Computed values

| crystal | space group | method | result |
|---|---|---|---|
| LiTl₅O₈ | No. 216 | HSE06 | formation energy -0.69 eV atom⁻¹ |
| ReCd₁₁As₂₄ | No. 21 | r2SCAN+rVV10 | largest site-resolved magnetic moment 1.68 Bohr magnetons; magnetization 0.04 T |